Calculated properties

rev-vdW-DF2 predicts that the (100) surface of Rh5Ge2Si in Pbam (13.4 Å film) has a calculated band gap of 0.00 eV. MS0 predicts that monoclinic Cd9Hg6Te2Se13 in Cm (near configuration) (remark: doubtful: it includes the strain energy of another functional's geometry) has an interaction energy of the pair (negative for attraction) of -0.107 eV. r2SCAN+rVV10 gives rutile VO2 in P42/mnm a density of states within about 0.4 eV of the Fermi level of 0.458 states/eV per atom, a spin polarisation near the Fermi level of 99.52 % and a largest spin moment on one atom of 0.954 μB. OFR2 gives a neutral aluminum-site vacancy (next to 4 Ag and 6 Al) in monoclinic YAg5Al7 in C2 (26-atom host supercell) a density of states within about 0.4 eV of the Fermi level of 0.280 states/eV per atom. DFT (PBEsol) predicts that a neutral nickel-site vacancy (next to 1 Hf, 12 Ni and 1 P) in monoclinic HfNi11P in C2/m (26-atom supercell, referenced to the pure elements) has a defect formation energy of 1.39 eV. DFT (r2SCAN) predicts that a neutral magnesium-site vacancy in cubic Mg2ZrO4 in Fd-3m (28-atom host supercell) has a net spin moment of the cell of 2 μB and a largest spin moment on one atom of 0.405 μB. PET-OMat-S (machine-learned potential) gives tetragonal FeRhNi2(100) surface in I4/mmm (8.9 Å thick film) a surface energy of 2.30 J/m2. DFT (r2SCAN) predicts that orthorhombic AuCu2Zn(110) surface in Pmm2 (4.3 Å thick film) (remark: doubtful) has a work function of 4.70 eV.